Computed values

1. Pd2AlPb (P21/c): vdW-DF3-opt1 average DOS within approximately ±0.4 eV of the Fermi level 0.347 states/eV per atom
2. NdBiSbO4Cl (I4/mmm): HSE06 net magnetic moment μ 0.38 μB/atom
3. ZrCoNiCu (Pmmm): HSE06 E_form -0.06 eV atom⁻¹
4. HfZrTi6N8 (Fmmm), +1.5% shear strain between [100] and [010]: LDA average DOS within approximately ±0.4 eV of the Fermi level 0.401 states/eV per atom
5. LaCoSn6 (P4/mmm), external pressure of 1 GPa: r2SCAN average DOS within approximately ±0.2 eV of the Fermi level 0.781 states/eV per atom
6. Sr5Ag (P4/mmm), +2% biaxial strain in the (100) plane, other dimensions held: HSE06 average DOS within approximately ±0.2 eV of the Fermi level 0.991 states/eV per atom, average in-plane normal stress (+ tensile, − compressive) 0.645 GPa
7. Ta2ZrS2Se4 (P3m1): MS0 power reflection coefficient at 589 nm 25.44 %, refractive index at a wavelength of 589 nm 2.886, absorption index k at 589 nm 0.618, refractive index at a wavelength of 193 nm 2.194, absorption index k at 193 nm 2.007
8. La2NiVO6 (R-3): PBEsol (remark: not the ground state) E_form -2.69 eV atom⁻¹
9. In3Ga2AlP6 (Pm), at 1.5 GPa: HSE06@PBE calculated direct gap E_g,dir 2.007 eV
10. TiMnInC (P63mc): r2SCAN compression modulus 101 GPa
11. CdHgZn3Se5 (Imm2), (001) in-plane biaxial strain of +1%: PBEsol+D3 m_e* 0.06 m0
12. LiNaAl2Se4 (I-42m): HSE06 cell volume per atom 24.8 Å³ per atom
13. C20H10N2 (P-1): HSE06+D3 calculated bandgap energy 1.59 eV
14. In4PAsBiSb (Pm): HSE06 (remark: doubtful: it includes the strain energy of another functional's geometry) E_form -0.19 eV atom⁻¹
15. Mg2GaSbN4 (Pmc2_1): vdW-DF2 (remark: doubtful: it includes the strain energy of another functional's geometry) energy difference ΔE with respect to the Pmn21 ordered configuration 48.15 meV per atom
16. Sc3Ni2Cu (P-3m1), (0001) in-plane biaxial strain of -0.8%: HSE06 calculated bandgap energy 0.00 eV
17. In2GaAlSb4 (R3m): PBEsol E_form -0.08 eV atom⁻¹
18. Ca2Co2Cu (Immm): PBEsol (remark: without LO-TO splitting) highest Γ-point phonon frequency 249 cm^-1
19. Ga3N2P (R32), lattice fixed to that of Ga3N2As: r2SCAN hole conductivity effective mass (directional harmonic mean) 1.853 m0
20. C24H20ClNO2Se2 (P-1): rVV10 density 1.696 g/cc, average nearest-neighbour interatomic distance 1.203 Å, unit-cell edge length a 9.237 Å, lattice parameter b 9.495 Å, cell length c 13.32 Å, mean distance between the selenium site and the 2 closest atoms 1.930 Å
21. Al5As4Sb (Imm2): MS2 calculated direct gap E_g,dir 1.237 eV
22. Rb2PbCd2Se4 (C2/m), external pressure of 6 GPa: M05 calculated direct gap E_g,dir 3.467 eV, median optical excitation energy 6.471 eV
23. layered lithium niobite, -2.4% uniaxial strain parallel to [11-20]: HSE06 average lateral strain 0.493 %
24. TiMoNiAl5 (P2): PBEsol cell volume per atom 14.5 Å³ per atom
25. Hf3ZrSe3Te5 (P3m1), at 3 GPa: rev-vdW-DF2 calculated bandgap energy 0.00 eV
26. CrMo2Si2C5 (P3m1): SevenNet-l3i5 (machine-learned potential) (remark: doubtful: it relaxed to a cell whose proportions differ from the given one's by over 8%) E_form 0.26 eV atom⁻¹
27. C15 LaFe2: PBEsol average DOS within approximately ±0.2 eV of the Fermi level 1.124 states/eV per atom, degree of spin polarisation around E_F -42.22 %, G_H 32.63 GPa, Hill-averaged Young's modulus 87.86 GPa, c11 132.7 GPa, c12 76.63 GPa
28. La4YZr3Bi2Sb2 (C2): r2SCAN mean distance between the yttrium site and the 8 closest atoms 3.192 Å
29. Na2Zn2BiAs (P-4m2): HSE06 calculated bandgap energy 0.00 eV
30. ZnSiO3 (R3c): PBEsol minimum optical phonon frequency ω_min at the Γ point (imaginary modes negative) 102.7 cm^-1, average ε_∞ 4.025, n_∞ (orientational average) 2.006, optical birefringence (extraordinary minus ordinary) -0.024; vs observed: ZnSiO3 (amorphous): refractive index = 1.65 (at 589 nm)
31. Co7Al (Fm-3m), (001) in-plane biaxial strain of -0.8%: PBEsol net magnetic moment μ 1.20 μB/atom
32. PbCd2SnSe4 (Pmm2): r2SCAN cell volume per atom 25.8 Å³ per atom